{"compound": "trigonal CdSc₂SnO₆", "space_group": "P3̄m1, #164", "method": "MACE-MPA-0+D3(BJ) (machine-learned potential)", "isotropic shear modulus μ (Hill approximation) [GPa]": 22.21, "Young's modulus (Voigt–Reuss–Hill average) [GPa]": 61.65, "second-order elastic constant C11 [GPa]": 181.6, "second-order elastic constant C12 [GPa]": 116.6, "second-order elastic constant C13 [GPa]": 79.78, "second-order elastic constant C33 [GPa]": 73.65}
{"compound": "orthorhombic Na₄Co₄PAs₃", "space_group": "Pmm2, #25", "method": "PET-OMat-S (machine-learned potential)", "isotropic shear modulus μ (Hill approximation) [GPa]": 25.73, "Young's modulus (Voigt–Reuss–Hill average) [GPa]": 63.70}
{"compound": "tetragonal ThRu₂Si₂", "space_group": "I4/mmm, #139", "method": "PET-OMat-S (machine-learned potential)", "isotropic shear modulus μ (Hill approximation) [GPa]": 87.10, "Young's modulus (Voigt–Reuss–Hill average) [GPa]": 221.5, "second-order elastic constant C11 [GPa]": 278.4, "second-order elastic constant C12 [GPa]": 146.6, "second-order elastic constant C13 [GPa]": 95.56, "second-order elastic constant C33 [GPa]": 238.7}
{"compound": "tetragonal CdO", "space_group": "P4₂/mnm, #136", "method": "DFT-PBE", "isotropic shear modulus μ (Hill approximation) [GPa]": 16.56, "Young's modulus (Voigt–Reuss–Hill average) [GPa]": 46.54, "second-order elastic constant C11 [GPa]": 89.17, "second-order elastic constant C12 [GPa]": 68.08, "second-order elastic constant C13 [GPa]": 78.69, "second-order elastic constant C33 [GPa]": 134.5}
{"compound": "β-Sn3N4", "space_group": "P63/m", "method": "SevenNet-0 (machine-learned potential)", "isotropic shear modulus μ (Hill approximation) [GPa]": 28.41, "Young's modulus (Voigt–Reuss–Hill average) [GPa]": 78.03, "second-order elastic constant C11 [GPa]": 142.7, "second-order elastic constant C12 [GPa]": 91.24, "second-order elastic constant C13 [GPa]": 63.31, "second-order elastic constant C33 [GPa]": 206.1, "expt.": "Sn3N4 (γ, spinel, Fd-3m): shear modulus = 64 GPa (nanoindentation)"}
{"compound": "orthorhombic ScRuPd", "space_group": "Imma, #74", "method": "MACE-MPA-0 (machine-learned potential)", "isotropic shear modulus μ (Hill approximation) [GPa]": 43.99, "Young's modulus (Voigt–Reuss–Hill average) [GPa]": 119.9, "Poisson's ratio from the Hill-averaged bulk and shear moduli": 0.362, "longitudinal sound speed in the polycrystalline material [km/s]": 4.999, "vt (polycrystal) [km/s]": 2.323, "Debye characteristic temperature from elastic data [K]": 302.1}
{"compound": "orthorhombic Hf₂WNbO₈", "space_group": "Cmmm, #65", "method": "PET-OMat-S (machine-learned potential)", "isotropic shear modulus μ (Hill approximation) [GPa]": 83.98, "Young's modulus (Voigt–Reuss–Hill average) [GPa]": 221.3, "Poisson's ratio from the Hill-averaged bulk and shear moduli": 0.318, "longitudinal sound speed in the polycrystalline material [km/s]": 6.164, "vt (polycrystal) [km/s]": 3.186, "Debye characteristic temperature from elastic data [K]": 454.7}
{"compound": "tetragonal RbAlH₄", "space_group": "I4̄m2, #119", "method": "DFT-PBEsol", "isotropic shear modulus μ (Hill approximation) [GPa]": 2.15, "Young's modulus (Voigt–Reuss–Hill average) [GPa]": 6.03, "second-order elastic constant C11 [GPa]": 15.80, "second-order elastic constant C12 [GPa]": 14.42, "second-order elastic constant C13 [GPa]": 5.49}